formula  space group  system  method  result
NiPo  #194  -  r²SCAN  total e–ph coupling constant 0.44; Σλ_ν/λ for the three lowest phonon branches (ν = 1–3) 32 %; critical temperature for superconductivity 0.40 K; T_c (anisotropic) 0.45 K; Tc (McMillan) 0.46 K; Allen–Dynes T_c 0.47 K
bismuth cobalt tin oxide (Bi2CoSnO6)  #14  at a temperature of 300 K  r²SCAN+U  frequency ω at which the normalized cumulative κ_L of 100 nm grains reaches 50% 86 1/cm; frequency ω at which the normalized cumulative κ_L of 100 nm grains reaches 90% 350 1/cm
NbNiP2  Pnma  -  r²SCAN  plasma frequency ω_p 2.7 eV; RMS Fermi speed 0.37 ×10⁶ m/s; D(E_F) including both spins 0.29 per eV per atom; total e–ph coupling constant 0.28; electron–phonon transport coupling constant λ_tr 0.28; λ_tr-weighted median phonon energy 24 meV
La2N2S  #15  at a temperature of 300 K  r²SCAN  κ_lat 3.4 W/(m K); isotopically pure κ_ph 3.4 W/(m K); lattice thermal conductivity at a grain size of 100 nm 2.4 W/(m K); phonon thermal diffusivity 1.9 mm²/s; C_V per unit volume 1.82 MJ/(m³ K); heat-capacity-weighted mean anharmonic linewidth relative to frequency (%) 2.3